Calculated properties

PBEsol at r²SCAN's lattice run on hexagonal GaN, (B_Ga + B_Ga) complex, charge state +1, C1 symmetry (remark: further local modes may be missing) finished: mean B–N distance over 3 neighbors of the defect B with the shorter nearest-N distance = 1.528 Å, avg. B–N separation (3 N neighbours, B of the defect more distant from its closest N) = 1.627 Å